## rhombohedral MgZr2N (R3m)
r2SCAN meta-GGA results
formation energy: -0.97 eV atom⁻¹

## trigonal ScInGa2N4 (P3m1), at 1.5 GPa
CAM-B3LYP results
calculated minimum direct energy gap: 5.237 eV

## cubic ScZrNi2 (Fm-3m)
TM results
electronic DOS in a window of about ±0.2 eV centered on the Fermi energy: 0.887 states/eV per atom
mean carrier speed at the Fermi energy: 3.892 10⁵ m/s

## alpha-lithia, +4.5% uniaxial strain along [001]
BLYP results
static k value: 8.7
experimental value: unstrained Li2O (Fm-3m): static permittivity 8.8 (polycrystal, 298 K)

## trigonal KIrS2 (P-3m1)
DFT-LDA results
lowest ω_opt(Γ) (< 0 if imaginary): 108.5 1/cm

## tetragonal Sc2TiGeN (P4/mmm)
PET-OMat-S (machine-learned potential) results
C44: 58.05 GPa
ν_VRH: 0.274
longitudinal sound speed in the polycrystalline material: 6.605 km s⁻¹
polycrystalline shear wave velocity: 3.686 km s⁻¹
ΘD (elastic): 487.1 K

## MgWPt2 (P4/mmm)
DFT (PBEsol) results
remark: doubtful
mean carrier speed at the Fermi energy: 5.432 10⁵ m/s

## PdAuIn2 (P-3m1), +1.5% biaxial strain in the (0001) plane
DFT-LDA results
lowest ω_opt(Γ) (< 0 if imaginary): 97.71 1/cm

## AgCu2AsS4 (I-42m)
HSE06 hybrid DFT results
calculated energy band gap: 1.45 eV

## trigonal MgZn3Se3Te (P3m1), +1% biaxial strain in the (11-20) plane, other dimensions held
DFT (PBEsol) results
strain energy: 1.943 meV per atom
mean in-plane stress (negative in compression): 1.236 GPa

## ZrAgIn (P63/mmc)
DFT (PBEsol) results
lowest ω_opt(Γ) (< 0 if imaginary): 60.56 1/cm

## TiZr5 (C2/m)
PET-OMat-S (machine-learned potential) results
lowest ω_opt(Γ) (< 0 if imaginary): -56.43 1/cm

## monoclinic Na2ScSbSe4 (P2/m)
MS0 results
remark: doubtful
hole conductivity effective mass (directional harmonic mean): 0.376 m0

## trigonal CsRbTeF6 (P3), -1% biaxial strain in the (0001) plane
r2SCAN meta-GGA results
remark: without LO-TO splitting
top zone-centre optical mode: 524 1/cm

## BaPtAu4 (Cmmm), at 2 GPa
SevenNet-0 (machine-learned potential) results
volume per atom: 22.0 Å3/atom

## monoclinic SrP4 (P2_1/c)
r2SCAN meta-GGA results
formation energy: -0.58 eV atom⁻¹